First-principles data

## tetragonal CuGa<sub>4</sub>AlTe<sub>8</sub> in P-42m, #111
r2SCAN+rVV10 results
bulk modulus B: 39 GPa

## C12H11IO4 in P-1
r2SCAN+rVV10 results
bulk modulus B: 12 GPa

## orthorhombic Ba<sub>5</sub>Cd<sub>2</sub>Sb<sub>5</sub>F in Cmcm, #63
r2SCAN+rVV10 results
bulk modulus B: 38 GPa

## MgCuAu₁₄ in P4/mmm
DFT (r2SCAN) results
bulk modulus B: 147 GPa